Computed values

When an O atom (bonded to 1 In, 1 Ga and 1 Zn; 3.99 Å from the defect) at interstitial H (charge +1; as a hydroxyl; nearest metals Zn at 2.3 Å, Zn at 2.5 Å, In at 2.5 Å, In at 2.6 Å and In at 2.8 Å) in amorphous InGaZnO4 is calculated with LAK on r2SCAN geometries (remark: such values missed their lab check; a learned potential made the glass), the electric quadrupole coupling constant C_Q of the O-17 nucleus is 4.22 MHz.